* antiperovskite Mn3RhN [Pm-3m], (110) surface, ending in MnRhN over 2 Mn and, on the other side, ending in 2 Mn over MnRhN: r2SCAN mean surface energy 1.91 J/m², mean tensile surface stress averaged over directions 1.2 N/m
* orthorhombic Cu$_{4}$Sn$_{4}$Y$_{3}$(0 0 1) slab [Immm, no. 71], outermost layer Y, subsurface 2 Cu and, on the other side, outermost layer YSn$_{2}$, subsurface Y: r2SCAN mean surface energy 1.29 J/m², mean tensile surface stress averaged over directions 1.1 N/m
* Mg2HgCdSe4 [I-42m], (001) surface, ending in Cd (out of HgCd) over 2 Se and, on the other side, ending in Hg (out of HgCd) over 2 Se: r2SCAN+rVV10 mean surface energy 0.46 J/m², mean tensile surface stress averaged over directions 0.0 N/m
* AgAuCl4 [C2/c], (001) surface, ending in half a plane of Ag over Cl: r2SCAN+rVV10 mean surface energy 0.25 J/m², mean tensile surface stress averaged over directions -0.1 N/m